We ran DFT (PBE) on neutral B in an interstitial position in Pt (27-atom cell) and found that its maximum host-atom displacement is 0.092 Å.
When the (100) surface of BaSeS3 (space group P21/m) (21.7 Å film) is calculated with DFT (PBEsol), the electron affinity χ is 3.8 eV.